| Compound | Symmetry | Theory | Result |
|---|---|---|---|
| TiIn2KCl6 | No. 146 | PBEsol | unit cell dimension a 7.442 angstrom; lattice constant c 18.02 angstrom; crystallographic density Dx 3.051 g/cm^3; mean distance to the closest neighbouring atom 2.599 angstrom; minimum distance from In to its nearest neighbors 3.072 angstrom; maximum distance from In to its first-shell neighbors 3.207 angstrom |
| CrRu3Ta2N6 | No. 12 | PET-OMat-S (machine-learned potential) | cell volume per atom 10.0 Å^3/atom |